{"compound": "molecular O2 interstitial defect in a-InGaZnO4 cooled at a rate of 270 K ps⁻¹", "method": "HSE06 (relaxed in HSE06)", "remark": "a learned potential made the glass; not checked against measurements; it may sooner change its charge at most sites; a lower hop is often missed; one hop doesn't show how mobile it is", "standard deviation of the lowest single-hop O2 migration barrier over void-adjacent sites in charge state 0 [eV]": 1.49}
{"compound": "interstitial O2 in amorphous Ga-Zn-O (Ga:Zn = 1:1)", "method": "HSE06 hybrid DFT", "remark": "a learned potential made the glass; not checked against measurements; it may sooner change its charge at most sites; a lower hop is often missed; one hop doesn't show how mobile it is", "standard deviation of the lowest single-hop O2 migration barrier over void-adjacent sites in charge state 0 [eV]": 0.51}
{"compound": "an interstitial H2 molecule in amorphous In-Ga-Zn oxide (In:Ga:Zn = 2:2:1)", "method": "HSE06 hybrid DFT", "remark": "a learned potential made the glass; not checked against measurements", "standard deviation of the lowest single-hop H2 migration barrier over void-adjacent sites in charge state 0 [eV]": 0.12}